Calculated properties

Co₂O₃ [I4₁/amd] was studied in r2SCAN+U, where its density equals 5.62 g/cm³ and its energy above competing phases equals 81 meV/atom. As measured, Co2O3 (phase not stated) has a density of 5.18 g/cm³ (given as specific gravity).

Zr6SiSb2 [P-62m] was studied in r²SCAN, where its formation energy equals -0.81 eV/atom.

WSc₄Lu₂N₈ [Imm2] was studied in r²SCAN, where its density equals 7.35 g/cm³, its energy above competing phases equals 83 meV/atom and its cohesive energy equals 6.49 eV/atom.

Within r2SCAN+rVV10, zinc-blende ZnPo is found to have a formation energy of -0.27 eV/atom.

Within r²SCAN, a (11-26) slab of CuScSb [R3m] is found to have a surface energy of 1.24 J/m2.

Within r²SCAN, W₄V₅S [Cmcm] is found to have an energy above competing phases of 44 meV/atom and a states at Fermi level of 0.60 per eV per atom.

Within r²SCAN, Cu₄Ba₃Si₂ [Cmmm] is found to have a bulk modulus of 46 GPa.

A (01-15) slab of La₂PbO₄ [R-3m] was studied in r²SCAN, where its surface energy equals 0.53 J/m2.

Within r2SCAN+rVV10, Hg2Zn [P63/mmc] is found to have a formation energy of 0.10 eV/atom.

Within r2SCAN+rVV10, ThZnSbN [P4/nmm] is found to have a shear modulus of 38 GPa and a Young's modulus of 97 GPa.

A (013) slab of AlY₂N₃ [Pnma] was studied in r²SCAN, where its surface energy equals 1.26 J/m2.

Within r²SCAN, a (11-1) slab of CdCu₂Ge₃S₈ [C2] (alternate slab termination) (remark: may be polar) is found to have a surface energy of 0.37 J/m2.